{"compound": "α-quartz SiO2(0001) with 9.7 geminal silanols per nm²", "system": "band of the O-H stretch of hydrogen-bonded OH bonded to Si (3 modes per cell) at the reacting site after the step O-H* + HfCl4 → O-HfCl3* + HCl, 1.4 nm² cell", "method": "rev-vdW-DF2", "remark": "the product may have lower forms", "average interatomic distance in the bonds that stretch [Å]": 0.997}